Calculated properties

CuSe2 (P63/mmc)
functional: r2SCAN
imaginary part of the dielectric constant due to interband transitions at 3 eV: 7.5
imaginary part of the dielectric constant due to interband transitions at 5 eV: 5.4

Co-Ni compound Co4Ni (#87)
functional: r2SCAN
imaginary part of the dielectric constant due to interband transitions at 0.5 eV: 92
imaginary part of the dielectric constant due to interband transitions at 0.75 eV: 45
imaginary part of the dielectric constant due to interband transitions at 1 eV: 32
imaginary part of the dielectric constant due to interband transitions at 1.25 eV: 25
imaginary part of the dielectric constant due to interband transitions at 1.5 eV: 21
imaginary part of the dielectric constant due to interband transitions at 2 eV: 19

Sr-Ca-Mg compound SrCa14Mg (#123)
functional: r2SCAN
imaginary part of the dielectric constant due to interband transitions at 0.5 eV: 42
imaginary part of the dielectric constant due to interband transitions at 0.75 eV: 21
imaginary part of the dielectric constant due to interband transitions at 1 eV: 20
imaginary part of the dielectric constant due to interband transitions at 1.25 eV: 16
imaginary part of the dielectric constant due to interband transitions at 1.5 eV: 9.5
imaginary part of the dielectric constant due to interband transitions at 2 eV: 3.7

Zr-Co-Rh compound Zr6CoRh (#139)
functional: r2SCAN
imaginary part of the dielectric constant due to interband transitions at 0.5 eV: 96
imaginary part of the dielectric constant due to interband transitions at 0.75 eV: 74
imaginary part of the dielectric constant due to interband transitions at 1 eV: 42
imaginary part of the dielectric constant due to interband transitions at 1.25 eV: 33
imaginary part of the dielectric constant due to interband transitions at 1.5 eV: 33
imaginary part of the dielectric constant due to interband transitions at 2 eV: 24

calcium gallium silicide Ca2GaSi (#38)
functional: r2SCAN
imaginary part of the dielectric constant due to interband transitions at 3 eV: 13
imaginary part of the dielectric constant due to interband transitions at 5 eV: 6.3

calcium aluminum silicide Ca3Al4Si6 (#164)
functional: r2SCAN
imaginary part of the dielectric constant due to interband transitions at 3 eV: 23
imaginary part of the dielectric constant due to interband transitions at 5 eV: 9.7

BaMg3Zn (P63/mmc)
functional: r2SCAN
imaginary part of the dielectric constant due to interband transitions at 0.5 eV: 57
imaginary part of the dielectric constant due to interband transitions at 0.75 eV: 49
imaginary part of the dielectric constant due to interband transitions at 1 eV: 31
imaginary part of the dielectric constant due to interband transitions at 1.25 eV: 24
imaginary part of the dielectric constant due to interband transitions at 1.5 eV: 19
imaginary part of the dielectric constant due to interband transitions at 2 eV: 17

1T-PdS2 (P-3m1)
functional: r2SCAN+rVV10
imaginary part of the dielectric constant due to interband transitions at 3 eV: 13
imaginary part of the dielectric constant due to interband transitions at 5 eV: 4.4

Mg-Pt-Au-Zn compound MgPtAuZn (#119)
functional: r2SCAN
imaginary part of the dielectric constant due to interband transitions at 0.5 eV: 47
imaginary part of the dielectric constant due to interband transitions at 0.75 eV: 37
imaginary part of the dielectric constant due to interband transitions at 1 eV: 19
imaginary part of the dielectric constant due to interband transitions at 1.25 eV: 14
imaginary part of the dielectric constant due to interband transitions at 1.5 eV: 13
imaginary part of the dielectric constant due to interband transitions at 2 eV: 9.7

Sc3Ta2WC6 (C2/m)
functional: r2SCAN
imaginary part of the dielectric constant due to interband transitions at 0.5 eV: 17
imaginary part of the dielectric constant due to interband transitions at 0.75 eV: 13
imaginary part of the dielectric constant due to interband transitions at 1 eV: 11
imaginary part of the dielectric constant due to interband transitions at 1.25 eV: 12
imaginary part of the dielectric constant due to interband transitions at 1.5 eV: 16
imaginary part of the dielectric constant due to interband transitions at 2 eV: 17

CaPt7Sb2P2 (I4/mmm)
functional: r2SCAN
imaginary part of the dielectric constant due to interband transitions at 3 eV: 12
imaginary part of the dielectric constant due to interband transitions at 5 eV: 6.6

Rh-Ir-Pt compound RhIrPt2 (#99)
functional: r2SCAN
imaginary part of the dielectric constant due to interband transitions at 0.5 eV: 226
imaginary part of the dielectric constant due to interband transitions at 0.75 eV: 127
imaginary part of the dielectric constant due to interband transitions at 1 eV: 86
imaginary part of the dielectric constant due to interband transitions at 1.25 eV: 51
imaginary part of the dielectric constant due to interband transitions at 1.5 eV: 38
imaginary part of the dielectric constant due to interband transitions at 2 eV: 27